{"compound": "a Si dangling bond (backed by two O and one Si) near the interface of SiO2 on Si(111)", "system": "1.4 Å into the amorphous SiO2 from interface 1, total charge 0, reaction: Si• + H2O → Si-OH + H", "method": "r²SCAN+rVV10 + transition-state theory with a kT/h prefactor", "remark": "one path at one site in one model; the bonds that change differ from those named; the released atom ends up bonded, not free; an end point may not be fully relaxed; only one step of a longer route, starting from an intermediate; not checked against measurements", "log10 of the zero-point-corrected reverse rate per second (at 125 °C)": 5.9, "log10 of the zero-point-corrected reverse rate per second (at 400 °C)": 9.0}